PBE gives HfSn3O8 in C2, No. 5 a mean interatomic distance between tin and its 4 nearest neighbouring atoms of 1.963 Å.
PET-MAD-S 1.6 (machine-learned potential) predicts that a neutral native zirconium interstitial in Zr2InC MAX phase in P63/mmc, No. 194 (32-atom host supercell, chemical potentials taken from the elemental phases) has a defect formation enthalpy ΔH_f of 3.38 eV.
MACE-MPA-0 (machine-learned potential) gives a neutral missing molybdenum atom in MoTaS2Se2 in P3m1, No. 156 (24-atom host supercell, chemical potentials taken from the elemental phases) (remark: doubtful: it includes the strain energy of another functional's geometry) a defect formation enthalpy ΔH_f of 4.26 eV.
PBE0@PBE gives the (11-20) surface of CdZnTe2 in R3m (4.4 Å film) an EA of 2.62 eV.
rVV10 predicts that a germanium-on-antimony substitution in ordered AlP0.5Sb0.5 in P-4m2, No. 115 (1 in every 8 substituted) has a theoretical max. energy gap near E_F of 0.489 eV and a theoretical HOMO-LUMO gap of 0.000 eV.
r2SCAN predicts that CoNiFe14N4 in I4/mmm, No. 139 has a mean density of states in a window of roughly ±0.4 eV centred on E_F of 0.674 states/eV per atom, a degree of spin polarisation around E_F of -74.47 % and a largest atomic spin magnetic moment of 3.084 Bohr magnetons.
PET-OMat-S (machine-learned potential) gives La3CuGeSe7 in P63 a ΔH_f of -1.42 eV atom⁻¹.
PET-OMat-S (machine-learned potential) gives RhCo in P-6m2, No. 187 a lowest zone-center optical phonon frequency (negative if imaginary) of 162.8 1/cm.
rSCAN gives In2Ga3AlAs3P3 in P1 (remark: doubtful: it includes the strain energy of another functional's geometry) an excess enthalpy over a mechanical mixture of C2 In2Ga3AlAs6 and C2 In2Ga3AlP6 of 4.071 meV per atom.
PET-OMat-S (machine-learned potential) predicts that PbGeCSi in R3m, No. 160 (remark: without LO-TO splitting) has a highest-frequency Γ mode without LO–TO splitting of 701 1/cm.
PBE predicts that Na3LiBr2Cl2 in Cmm2 has a crystallographic density D_x of 2.090 g cm⁻³, a mean nearest-neighbor separation of 2.577 Å, a unit-cell edge length a of 8.745 Å, a cell length b of 8.963 Å, a unit cell dimension c of 6.216 Å and a mean interatomic distance between bromine and its 4 nearest neighbouring atoms of 2.776 Å.
PBE gives a chlorine-on-oxygen substitution (6-fold site) in K2O in P-3, No. 147 (1 in every 9 substituted) a mean dopant–neighbour distance over the 6 closest atoms of 3.346 Å and a per-atom volume change ΔV/V_0 of 14.35 %.